## orthorhombic YMg5Ir (Cmcm)
r²SCAN results
C44: 27.6 GPa
C55: 56.1 GPa
C66: 41.8 GPa

## tetragonal Pd9AuBi2 (P4/mmm)
r²SCAN results
theoretical E_g (with SOC): 0.00 eV

## LaCuGa2 (Cmcm)
r²SCAN results
bare conduction-electron plasma energy E_p: 3.04 eV
minimum unscreened plasma energy over polarizations: 2.78 eV
lowest plasmon energy ħω_pl: 13.10 eV
solar absorptance α_s (opaque): 41 %
luminous transmittance T_lum for a 10 nm thin film: 17 %
hyperbolic spectral bandwidth Δ(ħω): 0.00 eV

## rhombohedral Y5BiP4 (R-3m)
r²SCAN results
ΔH_f: -1.70 eV atom⁻¹

## monoclinic Ce2VO2Se2 (C2/m)
r²SCAN results
conduction-band effective mass: 4.10 m₀

## tetragonal NbGa2 (I41/amd)
r²SCAN results
volume-specific absorption cross-section σ_abs/V of a small sphere in H₂O (400–700 nm): 13 μm²/μm³
volume-specific absorption cross-section σ_abs/V of a small sphere in H₂O (700–1350 nm): 3.2 μm²/μm³

## orthorhombic Zr3Mn2Ga6 (Pmmn)
r²SCAN results
volume: 17.0 Å^3/atom

## monoclinic BSe2 (P21/c)
r2SCAN+rVV10 shifted to the HSE06 gap results
theoretical absorption onset energy minus bandgap: 0.43 eV
threshold energy for direct absorption of 10 per micrometer: 3.22 eV
direct absorption coefficient at 589 nm: 0.00 per μm
ideal solar cell efficiency for a 0.5 μm thick absorber with direct absorption only: 5.5 %

## orthorhombic KSrBi (Pnma)
r2SCAN+rVV10 results
incompressibility: 20 GPa

## LaRhCuSi2 (I-4m2)
r²SCAN results
ΔH_f: -0.80 eV atom⁻¹

## orthorhombic LuPu2O6 (Immm)
r2SCAN+U results
magnetic moment on the plutonium atom: 3.33 μB

## monoclinic Zr5Zn2 (C2/c)
r²SCAN results
colour parameter L*: 81
redness (a*): 0.00
CIE b*: 1
C* (CIELAB color): 1